Computed values

HSE06 on r²SCAN+rVV10 geometries run on cerium-doped ZrO₂ in the polar Pca2_1 phase, Ce on 6.25% of cation sites, in-plane lattice fixed to the polar phase's (001) plane at -1% biaxial strain, most stable orientation of this phase, one Zr₃₀Ce₂O₆₄ special quasirandom structure (remark: not checked against measurements) finished: calculated energy gap (counting any defect levels) = 4.04 eV
r²SCAN run on interstitial O at the coincidence interface of tetragonal MoSi2(110) with Ti-terminated TiN(111), one solute atom per 0.71 nm², matched at 4:9 surface cells, rotated by 0.1°, TiN strained by 0.9% and 0.6% (remark: this method missed its lab check; an idealized interface, with no sites tried inside the TiN; the conductor would break within itself first) finished: Rice-Wang change in work of separation per solute atom, solute on the MoSi₂ fracture surface (negative if embrittling) = -0.82 eV, segregation-induced change in W_sep per unit area (solute staying on the MoSi₂ fracture surface) = -0.19 J/m^2
ωB97M-V/SMD//B3LYP-D4 run on HF₂⁻-mediated Ge–Si bond scission in the SiGe model cluster Ge(SiH₃)F₂-SiH₃ in water, 1 M etchant, 3 more waters treated explicitly, associative channel (remark: this method missed its lab check; in ωB97M-V/SMD it lies below a neighboring minimum, so is no barrier from that side) finished: relative Gibbs free energy of TS5 (2 H transfers, 25 °C, separated reactants = 0) = 124.7 kJ mol⁻¹
PBEsol ΔSCF on r²SCAN+rVV10 geometries run on hydroxylated α-cristobalite SiO₂(101) (single silanols, 4.9 OH/nm²), Hf atom (in HfI3; bonded to 3 I, and to 2 O of the surface) of the adsorbed product of the step O-H* + HfI4 → O-HfI3* + HI, adsorbed at a surface density of 0.61 × 10¹⁴ per cm² (remark: its lab check passed, but had no case like this; its calibration, in a metal, may not carry over; the product may have lower forms; less sure for a transition metal in a compound) finished: EB(Hf 4f7/2) (adsorbate-free surface E_vac = 0, calibrated to one experimental line) = 22.47 eV
transition-state theory on HSE06-D3(BJ)//r²SCAN+rVV10 run on amorphous HfO₂ film surface with an areal OH density of 6.7/nm², reaction O-H* + HfCp(NMe2)3 → O-Hf(C5H5)(NMe2)2* + HNMe2 (HfCp(NMe2)3 = (cyclopentadienyl)tris(dimethylamido)hafnium) at a full inhibitor layer of hexanethiol (bound by HexSH + OH* → C6H13S* + H2O; 4.2 per nm²), less one molecule per cell,, cell footprint 1.19 nm², gas pressure set to 10 Pa (remark: not checked against measurements; a surface atom is drawn up, over an unknown barrier; an unconfirmed saddle; one patch of a glass that a learned potential made; with estimated vibrations) finished: lg(r_net / s⁻¹) per site, competing pathways excluded, T = 150 °C = -18.2, lg(r_net / s⁻¹) per site, competing pathways excluded, T = 250 °C = -16.1, lg(r_net / s⁻¹) per site, competing pathways excluded, T = 350 °C = -14.7
r²SCAN on r²SCAN+rVV10 geometries run on hydroxylated hexagonal La2O3(0001), with 10.0 OH per nm², C atom (in C9H17N2Zr; bonded to H, 2 C and Zr; one of 5 alike) of the adsorbed product of the step O-H* + ZrCp(NMe2)3 → O-Zr(C5H5)(NMe2)2* + HNMe2, coverage 0.83 per nm² (remark: one of several forms of this termination; the surface is metastable, as it has a lower form; the product may have lower forms; a little less sure, as it converged slowly) finished: Bader charge on core-ionised C, counting the hole's positive charge = -1.27 e, ΔN_Bader of the adsorbate (core-hole state minus ground state, overestimates charge transfer) = 0.16
r²SCAN run on melt-quenched amorphous InGaZnO₄ (quench rate 270 K/ps), O atom (bonded to 2 Ga and 1 Zn; 3.85 Å from the defect) at an O vacancy (charge +2; the missing O was bonded to 1 Ga and 2 Zn; nearest metals Ga at 2.0 Å, Ga at 3.0 Å, Zn at 3.0 Å, Zn at 3.0 Å and Ga at 3.1 Å) (remark: such values missed their lab check; a learned potential made the glass; includes a lasting rearrangement of the glass) finished: ¹⁷O quadrupolar coupling constant C_Q = 5.52 MHz, EFG tensor asymmetry = 0.62
optB88-vdW on rev-vdW-DF2 geometries run on clean tantalum (110) surface, ordered monolayer of the thiol C12H26S (R-SH → RS* + ½ H2, R = dodecyl), areal density 4.35 nm⁻², 1-molecule supercell (remark: this kind of calculation missed its lab check; such changes were mostly too negative; noisy by about 0.05 eV) finished: work function change upon coating = -2.38 eV
r²SCAN+rVV10 run on H₂O on the bare (101) surface of anatase TiO₂, molecular adsorption, coverage 0.86 nm⁻² finished: d_min(O_ads-Ti_surf) = 2.25 Å, shortest O-H···O hydrogen bond length, from the adsorbate's H to the acceptor = 2.28 Å, largest change in O-H bond length on adsorption = 0.010 Å
r²SCAN+rVV10 run on B/P co-doped amorphous silica (3 B and 2 P per 14 Si, Si₂₈B₆P₄O₇₅ supercell), one H2 molecule (remark: not checked against measurements; the glass is a bond-switching model) finished: energy of solution at the energetically preferred site (w.r.t. the free gas, negative means bound, median of 5 model cells) = -0.13 eV, dissolution energy at the most favorable site including zero-point energy (referenced to the free gas, negative for binding, median across 5 cells) = -0.07 eV
HSE06 run on wurtzite aluminium nitride, complex of a Si-on-Al substitution and the N vacancy, most stable geometry for each charge state (remark: not checked against measurements) finished: lowest principal value of the elastic dipole tensor for q = -1, EF = E_VBM (positive = expansive) = -7.7 eV, P2 (principal elastic dipole components ordered P1 ≤ P2 ≤ P3, positive = expansive), q = -1, EF = E_VBM = 0.2 eV, largest eigenvalue of the defect force-dipole tensor at charge -1, with the Fermi level at the valence band edge (positive when the defect expands the lattice) = 3.3 eV
PBEsol on r²SCAN+rVV10 geometries run on vacuum-separated ZrO₂ (112) slab containing 8 cation planes and constructed from the tetragonal structure (space group P42/nmc), indices for (a, b, c) = (3.6, 3.6, 5.2) Å, 4 H₂O(ads) per 37 Å² on each side (remark: not checked against measurements; it may have no barrier to the lower form; sensitive to the arrangement of H; only metastable) finished: absolute vacuum-level difference between the two surfaces = 0.01 eV
B3LYP-D4/C-PCM run on the aqueous cleavage of the Al-O bond of Al(OH)2(H2O)-OSi(OH)3 (a cluster model of a silicate of Al) by HCl, 3 further explicit waters, etchant at 1 mol/L, its parts already together, a path on which the metal first binds the new group (remark: this method missed its lab check; the metal has fewer neighbors than in many solids, so may react far more easily than its film; the metal may hold too few waters; ωB97M-V's barriers on metals are below measured ones; forms with a further bridge, which can be much lower, were left out) finished: free-energy increase ΔG at 25 °C between the two states identified by ωB97M-V as setting the barrier = 55.0 kJ mol⁻¹
r²SCAN+rVV10 run on α-PbO₂-structured TiO₂ with 1 Ti replaced by Ta and 1 O replaced by N in a cell of 8 formula units, energetically preferred among sampled configurations, mechanically free, P1 structure (remark: not checked against measurements; the α-PbO2-type cell's phonons weren't tested) finished: min(a, b, c) = 4.566 Å, middle value of the three lattice constants = 4.917 Å, length of the longest unit-cell vector = 5.531 Å, V_cell/Z = 31.04 Å3, maximum deviation of the atoms from their ideal crystallographic positions = 0.09 Å
B2GP-PLYP-D3(BJ)//ωB97X-D3(BJ) run on gaseous InCl3(PH3), name: trichloro(phosphine)indium (remark: not checked against measurements) finished: vertical IE = 10.80 eV, vertical electron affinity (VEA) = 0.37 eV, electron affinity (adiabatic, anion in loosely held pieces) = 1.77 eV, anion VDE (anion is a weakly bound complex of fragments) = 3.57 eV
rev-vdW-DF2 run on cleavage of NH₂* into NH* and H* on Rh(111) with 7.9 NH per nm² preadsorbed, supercell area of 1.01 nm² (remark: this method missed its lab check on clean surfaces' barriers; the layer rearranges into a higher form than its reference, and a lower one may exist; the barrier may be too high, as the path starts above the reactants' lowest state) finished: activation energy (Ea) relative to the adsorbed reactant state = 1.44 eV
harmonic transition-state theory on r²SCAN+rVV10//rev-vdW-DF2 run on dissociation step SiCl₂CH₃(a) → CH₃(a) + SiCl₂(a) on the Si-terminated C49-TiSi₂(021) slab (bulk cell with a < c < b) (remark: the same calculation in rev-vdW-DF2 missed its lab check on barriers) finished: 200 °C forward rate constant, log10(k/s⁻¹) = -2.2, 300 °C forward rate constant, log10(k/s⁻¹) = 0.4, 400 °C forward rate constant, log10(k/s⁻¹) = 2.2, lg(k_rev/s⁻¹) at 300 °C, site-normalised, unit coverages = -2.3
rev-vdW-DF2 run on the reaction cyclo[C(CH3)(O)CHCHCHCH]* → CH3C(O)CHCHCHCH* on Ru(0001) (remark: not checked against measurements) finished: ΔE of reaction with adsorbates at infinite separation = -0.52 eV
scalar-relativistic CCSD(T) run on isolated neutral F–Al diatomic system, lowest-energy state found, with respect to the isolated atoms (remark: not checked against measurements) finished: potential energy of interaction with the atoms 0.35 Å apart = 815.7 eV, potential energy of interaction with the atoms 0.4 Å apart = 573.9 eV, potential energy of interaction with the atoms 0.45 Å apart = 415.3 eV, potential energy of interaction with the atoms 0.5 Å apart = 309.1 eV, potential energy of interaction with the atoms 0.6 Å apart = 186.0 eV, potential energy of interaction with the atoms 0.7 Å apart = 122.9 eV
ωB97M-V//ωB97X-D3(BJ) run on NH₂⁻ + ZrCl(NH₂) fragmentation channel of gas-phase ZrCl(NH₂)₂⁻ (remark: not checked against measurements; a ground state's spin is unsure) finished: ΔE_diss(0 K) = 4.39 eV
HSE06 run on elemental silicon-I, complex of a substitutional Zn atom and a F interstitial, charge 0, spin 1/2, about Cs symmetry, nucleus: Si with 4 Si at 2.35 to 2.36 Å, 3.68 Å from the atom with the most spin (remark: the isotropic part lacks core polarization) finished: isotropic ²⁹Si hyperfine parameter A_iso = -23.5 MHz, ²⁹Si dipolar hyperfine coupling T (A∥ = a_iso + 2T) = -6.19 MHz
LC-ωPBE-D3(BJ)/SMD//B3LYP-D4 run on aqueous cleavage of the Si-O bond of Si(OH)-O at a bridgehead of the cage Si(OSiH2O)3SiH (a cluster model of SiO2) by H3PO4, 1 M etchant, 3 more waters treated explicitly, associative channel (remark: this method missed its lab check) finished: Gibbs energy of activation at 25 °C taken as the largest increase from the reactants or any preceding minimum = 66.5 kJ mol⁻¹, log10 of the per-bond transition state theory rate in s⁻¹ at 25 °C in 1 M etchant = 1.1
rev-vdW-DF2 run on bare Mo(110), ordered monolayer of the thiol C12H26S (R-SH → RS* + ½ H2, R = dodecyl), 4.09 molecules per nm², 2 per cell (remark: this kind of calculation missed its lab check) finished: height of the monolayer's topmost atom above that of the uncoated surface, excluding hydrogen atoms = 13.2 Å
rev-vdW-DF2 run on surface reaction Mo(NH₃)(CO)(ads) → Mo(NH₂)(CO)(ads) + H(ads) on the Mo/N-terminated (001) plane of β-Mo₂N (remark: this method puts whole depositions too far uphill) finished: ΔE of reaction with adsorbates at infinite separation = -0.82 eV